With r²SCAN+rVV10, we obtain for orthorhombic platinum tetrafluoride (110) with a hexagonal Ru2B3(10-10) overlayer a shortest distance across of 1.31 Å and an interface dipole of -2.98 eV.

Calculations on cubic indium arsenide (110) with a hexagonal tantalum diboride (10-11) overlayer with r²SCAN+rVV10 yield a shortest distance across of 2.08 Å and an interface dipole of 0.26 eV.

Calculations on cubic yttrium nitride (100) with a rhombohedral bismuth(01-12) overlayer with r²SCAN+rVV10 yield a shortest distance across of 2.98 Å and an interface dipole of 0.98 eV.

With r²SCAN+rVV10, we obtain for hexagonal cadmium bromide (0001) [4H polytype] with a cubic gold(111) overlayer a shortest distance across of 3.21 Å and an interface dipole of 0.59 eV.

With r²SCAN+rVV10, we obtain for monoclinic vanadium pentoxide (001) with a cubic LaMg2(111) overlayer a shortest distance across of 1.98 Å and an interface dipole of -4.06 eV.

Calculations on cubic aluminum arsenide (110) with an orthorhombic TaNi3(100) overlayer with r²SCAN+rVV10 yield a shortest distance across of 2.31 Å and an interface dipole of 0.39 eV.

Calculations on orthorhombic disilicon dinitride oxide (110) with a monoclinic Pt3Si(110) overlayer with r²SCAN+rVV10 yield a shortest distance across of 1.73 Å and an interface dipole of -0.24 eV.

With r²SCAN+rVV10, we obtain for rhombohedral tellurium trioxide (11-20) with an orthorhombic Cu3Sn(001) overlayer a shortest distance across of 1.94 Å and an interface dipole of -2.12 eV.